DFT results

USbSe [No. 129] by r2SCAN => density 9.22 g/cm³, energy relative to competing phases -99 meV atom⁻¹, cohesive energy 4.73 eV/atom, total DOS at the Fermi energy 0.60 per eV per atom
MnFe2O4 [Pmma] by r2SCAN => density 5.09 g/cm³, energy relative to competing phases 48 meV atom⁻¹, cohesive energy 5.16 eV/atom, total DOS at the Fermi energy 0.28 per eV per atom [experiment: MnFe2O4 (spinel, Fd-3m): density = 5 g/cm³ (X-ray density)]
KZr2AsTe2 [P63/mmc] by r2SCAN => density 5.59 g/cm³, energy relative to competing phases -27 meV atom⁻¹, cohesive energy 4.53 eV/atom, total DOS at the Fermi energy 0.31 per eV per atom
Cs2Mn2PN [No. 99] by r2SCAN => density 3.87 g/cm³, cohesive energy 3.11 eV/atom, total DOS at the Fermi energy 0.552 per eV per atom
CuMgF4 [No. 109] by r2SCAN => density 4.13 g/cm³, cohesive energy 4.33 eV/atom
MgVO2 [No. 166] by r2SCAN+U => density 4.61 g/cm³, energy relative to competing phases -1 meV atom⁻¹
U2Co3Al [No. 194] by r2SCAN => density 12.91 g/cm³, energy relative to competing phases 50 meV atom⁻¹, cohesive energy 5.00 eV/atom, total DOS at the Fermi energy 1.02 per eV per atom [experiment: density = 12.97 g/cm³ (MgZn2 type, X-ray density)]
BaCl2F8 [No. 97] by r2SCAN => density 3.04 g/cm³, energy relative to competing phases 35 meV atom⁻¹, cohesive energy 2.68 eV/atom
CrTcAl2 [Fm-3m] by r2SCAN => density 6.01 g/cm³, cohesive energy 4.55 eV/atom, total DOS at the Fermi energy 0.48 per eV per atom
FeVF6 [No. 148] by r2SCAN => density 3.65 g/cm³, cohesive energy 4.78 eV/atom
Mg4CoO5 [No. 87] by r2SCAN+U => density 4.19 g/cm³, energy relative to competing phases 1 meV atom⁻¹
PaON [No. 216] by r2SCAN => density 11.01 g/cm³, cohesive energy 7.68 eV/atom
CoRhIn2 [No. 123] by PBE => density 10.02 g/cm³, energy relative to competing phases 131 meV atom⁻¹, cohesive energy 3.96 eV/atom, total DOS at the Fermi energy 0.43 per eV per atom
Ca2La7Cu2Sb9 [P-3] by PBE => density 5.91 g/cm³, energy relative to competing phases 22 meV atom⁻¹, cohesive energy 4.31 eV/atom, total DOS at the Fermi energy 0.14 per eV per atom
K2IrBrF5 [Cmcm] by r2SCAN => density 4.30 g/cm³, energy relative to competing phases 23 meV atom⁻¹, cohesive energy 3.80 eV/atom, total DOS at the Fermi energy 0.61 per eV per atom
Sc3OsBe3Si2 [No. 189] by r2SCAN => density 5.07 g/cm³, cohesive energy 4.99 eV/atom, total DOS at the Fermi energy 0.572 per eV per atom
EuNiGa4 [No. 63] by r2SCAN => density 7.74 g/cm³, energy relative to competing phases 18 meV atom⁻¹, cohesive energy 3.54 eV/atom, total DOS at the Fermi energy 0.36 per eV per atom
Ta3VO6 [No. 1] by PBE => density 8.66 g/cm³, energy relative to competing phases 40 meV atom⁻¹, cohesive energy 7.21 eV/atom
copper(II) orthophosphate [No. 2] by r2SCAN => density 4.44 g/cm³, energy relative to competing phases -14 meV atom⁻¹, cohesive energy 4.84 eV/atom
NaTlIn2Se4 [P-6m2] by r2SCAN+rVV10 => density 6.33 g/cm³, energy relative to competing phases 20 meV atom⁻¹, cohesive energy 3.27 eV/atom
Ni4ZnGaP2 [Pm], no spin by r2SCAN => density 7.30 g/cm³, cohesive energy 4.13 eV/atom, total DOS at the Fermi energy 0.29 per eV per atom
barium diazide [No. 70] by r2SCAN => density 3.05 g/cm³, energy relative to competing phases 65 meV atom⁻¹, cohesive energy 4.63 eV/atom [experiment: Ba(N3)2 (P21/m): density = 3.22 g/cm³]
Sr2SiSe4 [No. 11] by r2SCAN => density 4.38 g/cm³, energy relative to competing phases -25 meV atom⁻¹, cohesive energy 4.23 eV/atom
ZrMoBe4 [No. 216] by r2SCAN => density 5.25 g/cm³, energy relative to competing phases 98 meV atom⁻¹, cohesive energy 4.59 eV/atom, total DOS at the Fermi energy 0.47 per eV per atom
BaRh2Sb2 [P4/nmm], no spin by r2SCAN => density 8.39 g/cm³, cohesive energy 4.38 eV/atom, total DOS at the Fermi energy 0.65 per eV per atom
Mn2Ni2GeAs [P-4m2] by PBE => density 7.09 g/cm³, energy relative to competing phases 60 meV atom⁻¹, cohesive energy 4.19 eV/atom, total DOS at the Fermi energy 0.31 per eV per atom
B9O [No. 12] by r2SCAN => density 2.57 g/cm³, energy relative to competing phases 14 meV atom⁻¹, cohesive energy 6.34 eV/atom
RuPSe [P21/c] by r2SCAN => density 7.12 g/cm³, cohesive energy 4.61 eV/atom [experiment: density = 7.14 g/cm³ (arsenopyrite type, 298 K, X-ray density)]
LiCuMnO4 [No. 74] by r2SCAN+U => density 4.62 g/cm³, energy relative to competing phases -23 meV atom⁻¹
KCoO2 [P4/nmm] by r2SCAN+U+rVV10 => density 3.84 g/cm³, energy relative to competing phases -34 meV atom⁻¹ [experiment: density = 3.65 g/cm³ (tetragonal, powder, directly measured, not X-ray density)]
caesium tungstate [No. 70] by r2SCAN+rVV10 => density 5.02 g/cm³, cohesive energy 5.43 eV/atom
BaSmMn2O5 [No. 123] by HSE06 => density 6.64 g/cm³, energy relative to competing phases -13 meV atom⁻¹